With LAK on r2SCAN geometries, we obtain for an O atom (bonded to 1 Ga and 3 Zn; 3.66 Å from the defect) at interstitial H (charge -1; as H on metal; nearest metals Zn at 1.6 Å, Zn at 1.7 Å, Ga at 3.0 Å, In at 3.1 Å and Zn at 3.1 Å) in underdense amorphous InGaZnO4 of density 5.24 g/cm³ (remark: such values missed their lab check; a learned potential made the glass; usually not the lowest form at this charge; includes a lasting rearrangement of the glass) a ¹⁷O quadrupole coupling constant (C_Q) of -1.85 MHz.
With HSE06 on r2SCAN geometries, we obtain for an O atom (neighbours In at 2.10 Å (which has 6 O), In at 2.14 Å (6 O), In at 2.18 Å (6 O); 3.24 Å from the defect) at interstitial H (charge -1; as H on metal; nearest metals In at 1.8 Å, Zn at 1.8 Å, In at 2.8 Å, Zn at 2.8 Å and Zn at 3.0 Å) in amorphous multicomponent oxide with In, Ga and Zn cations in a mole ratio of 3:1:2 (remark: such values missed their lab check; a learned potential made the glass; usually not the lowest form at this charge; includes a lasting rearrangement of the glass) a ¹⁷O quadrupole coupling constant (C_Q) of 3.35 MHz and a quadrupole asymmetry parameter η of 0.79.
Calculations on an O atom (bonded to 1 In and 4 Zn; 2.82 Å from the defect) at an O vacancy holding one H (charge -1; as H on metal; the missing O was bonded to 2 In and 2 Zn; nearest metals Zn at 1.8 Å, In at 2.0 Å, In at 2.3 Å, Zn at 2.4 Å and Zn at 3.3 Å) in amorphous In-Zn-O with In:Zn = 1:3 with LAK on r2SCAN geometries (remark: such values missed their lab check; a learned potential made the glass; it may ionize in a larger cell; metals trap two of the electrons, and in HSE06 such forms are almost never as stable as charge +1) yield a ¹⁷O quadrupole coupling constant (C_Q) of 1.67 MHz.
Calculations on an O atom (bonded to 1 In and 3 Zn; 2.68 Å from the defect) at interstitial H (charge -1; as a hydroxyl; nearest metals Zn at 2.4 Å, Zn at 2.6 Å, In at 2.7 Å, In at 2.7 Å and Zn at 2.8 Å) in amorphous In-Ga-Zn oxide (In:Ga:Zn = 2:1:3) with HSE06 on r2SCAN geometries (remark: such values missed their lab check; a learned potential made the glass; it may ionize in a larger cell; metals trap two of the electrons, and in HSE06 such forms are almost never as stable as charge +1; includes a lasting rearrangement of the glass) yield a ¹⁷O quadrupole coupling constant (C_Q) of 3.31 MHz.